Task: estimate the DFT (PBEsol) result for the (110) facet of Ta$_2$WC$_3$ (I4/mmm, #139) (8.8 Å thin film).
Answer: electron work function 3.92 eV

Q: What does hybrid DFT (HSE06) give for the (001) facet of Ti$_4$CSb$_2$ (I4/mmm, #139) (14.0 Å thin film)?
A: The electron work function is 3.75 eV.

Task: estimate the DFT (LDA) result for the (0001) surface of TiZn6 (R-3m) (20.7 Å film).
Answer: electron work function 2.98 eV

Task: estimate the v2-sregTM result for the (101) facet of MoCr$_8$ (I4/mmm, #139) (8.1 Å thin film).
Answer: electron work function 4.18 eV

Q: What does r²SCAN+SOC give for the (100) facet of TiTa$_8$ (I4/mmm, #139) (14.7 Å thin film)?
A: The electron work function is 3.79 eV.

Q: What does r²SCAN+D3(BJ) give for a sheet of TaSiTe (P4/nmm) (1 layer)?
A: The electron work function is 4.24 eV.

Q: What does SOGGA give for the (10-11) surface of Ba2N (R-3m) (16.8 Å film)?
A: The electron work function is 2.02 eV.

Q: What does DFT (r2SCAN) give for the (010) facet of WRhPt$_3$Ni (Cmcm, #63) (14.0 Å thin film)?
A: The electron work function is 4.85 eV.

Task: estimate the DFT (LDA) result for the (001) facet of K$_2$NbCl$_2$Br$_4$ (C2/m, #12) (11.8 Å thin film) (remark: doubtful).
Answer: electron work function 4.49 eV

Q: What does DFT (LDA) give for the (11-20) facet of Ni$_2$CuAl$_2$ (R3m, #160) (8.0 Å thin film)?
A: The electron work function is 4.47 eV.

Task: estimate the DFT (PBEsol) result for the (11-20) facet of YZrHCl (R3m, #160) (5.3 Å thin film).
Answer: electron work function 3.07 eV

Q: What does DFT (r2SCAN) give for the (110) facet of SrLa$_4$ (I4/mmm, #139) (7.8 Å thin film)?
A: The electron work function is 2.71 eV.